{"formula": "wurtzite AlN", "case": "Ga incorporated on the Al sublattice complexed with a N vacancy defect, charge -2, spin 1/2, about Cs symmetry, nucleus: N with 4 Al at 1.86 to 1.94 Å, 3.55 Å from the atom with the most spin, mean of 2 alike", "xc": "hybrid DFT (HSE06)", "¹⁴N isotropic hyperfine coupling constant [MHz]": 26.3, "axial part b of the ¹⁴N hyperfine interaction (A∥ = a_iso + 2b) [MHz]": 2.29, "¹⁴N NQCC [MHz]": -0.21, "nuclear quadrupole coupling asymmetry η": 0.86, "integrated spin magnetization in the atom's Voronoi volume [electrons]": 0.055, "s contribution to the site's PAW-sphere spin magnetisation [electrons]": 0.009}
{"formula": "wurtzite GaN", "sg": "P63mc", "case": "Cd on Ga's site next to P on N's site, charge 0, spin 1/2, about Cs symmetry, nucleus: N with 4 Ga at 1.94 to 1.96 Å, 3.17 Å from the atom with the most spin, mean of 2 alike", "xc": "PBEsol on HSE06 geometries", "¹⁴N isotropic hyperfine coupling constant [MHz]": 5.04, "axial part b of the ¹⁴N hyperfine interaction (A∥ = a_iso + 2b) [MHz]": 2.55, "¹⁴N NQCC [MHz]": 0.39, "integrated spin magnetization in the atom's Voronoi volume [electrons]": 0.051}
{"formula": "BN", "sg": "F-43m", "case": "C on N's site next to interstitial H, charge -1, spin 1/2, about Cs symmetry, nucleus: N with 4 B at 1.55 to 1.57 Å, 2.54 Å from the atom with the most spin", "xc": "PBEsol on HSE06 geometries", "remark": "this charge is never the stable one", "¹⁴N isotropic hyperfine coupling constant [MHz]": 7.66, "axial part b of the ¹⁴N hyperfine interaction (A∥ = a_iso + 2b) [MHz]": 0.46, "¹⁴N NQCC [MHz]": -0.12, "integrated spin magnetization in the atom's Voronoi volume [electrons]": 0.014}